| crystal | case | functional | remark | result |
|---|---|---|---|---|
| (2×1)-reconstructed Ge(100) surface with each dimer atom capped by a single Br | etch step (*Ge)2(*GeBr)GeBr + HBr(g) → (*Ge)2GeBr2 + *GeHBr (HBr breaking the Ge-Ge dimer bond), 1.28 nm² cell | transition-state theory on RPBE//r2SCAN+rVV10 | r2SCAN+rVV10 missed its lab check on barriers | log10 of the reaction rate per free site in s⁻¹ from the gas phase at 1 Torr and 25 °C -36.6; log10 of the reaction rate per free site in s⁻¹ from the gas phase at 1 Torr and 250 °C -19.7; log10 of the reaction rate per free site in s⁻¹ from the gas phase at 1 Torr and 600 °C -10.5 |
| α-cristobalite SiO2(101) with mixed OSiMe3/OH termination (2.4 and 2.4 nm⁻², respectively) | etch step (*O)Si(CH3)3 + HBr(g) → (*O)SiBr(CH3)2 + CH4(g) (HBr replacing CH3), 1.63 nm² cell | transition-state theory on r2SCAN+rVV10 | this method missed its lab check on barriers | log10 of the reaction rate per free site (s⁻¹) from the gas at 1 Torr and 25 °C -16.0; log10 of the reaction rate per free site (s⁻¹) from the gas at 1 Torr and 250 °C -8.1; log10 of the reaction rate per free site (s⁻¹) from the gas at 1 Torr and 600 °C -3.8; lg(k/s⁻¹) at 25 °C, reactant already adsorbed -11.0; lg(k/s⁻¹) at 250 °C, reactant already adsorbed -0.9; lg(k/s⁻¹) at 600 °C, reactant already adsorbed 4.4 |
| Si(111) surface with its remaining dangling bonds terminated by H | reaction SiH2Cl2(g) → SiH2Cl* + Cl* (dissociative adsorption) at two neighbouring top atoms (bare Si and bare Si), 1.15 nm² cell | transition-state theory on r2SCAN+rVV10 | this method missed its lab check on barriers | log10 of the reaction rate per free site in s⁻¹ from the gas at 1 Torr and 400 °C 2.4; log10 of the reaction rate per free site in s⁻¹ from the gas at 1 Torr and 600 °C 2.2; log10 of the reaction rate per free site in s⁻¹ from the gas at 1 Torr and 800 °C 2.2; log10 of the reaction rate per free site in s⁻¹ from the gas at 1 Torr and 1000 °C 2.2; common logarithm of the rate constant in s⁻¹ for the adsorbed reactant to cross the barrier at 400 °C 10.9; common logarithm of the rate constant in s⁻¹ for the adsorbed reactant to cross the barrier at 600 °C 11.1 |
| (100)-(2×1) Si0.5Ge0.5 with one H on each dimer atom | etch step (*Si)SiF3 + HF(g) → *SiH + SiF4(g) (HF breaking the last Si-Si back bond; once the site has reacted with 2 HF), at a site where one Si atom starts bonded to F at 1.58, F at 1.59, F at 1.59, Si at 2.33 Å, 1.22 nm² cell | transition-state theory on ωB97M-V//r2SCAN+rVV10 | r2SCAN+rVV10 missed its lab check on barriers; one random arrangement of the alloy | log10 of the reaction rate per free site (s⁻¹) from the gas at 1 Torr and 25 °C -20.6; log10 of the reaction rate per free site (s⁻¹) from the gas at 1 Torr and 250 °C -10.7; log10 of the reaction rate per free site (s⁻¹) from the gas at 1 Torr and 600 °C -5.3; lg(k/s⁻¹) at 25 °C, reactant already adsorbed -15.2; lg(k/s⁻¹) at 250 °C, reactant already adsorbed -3.7 |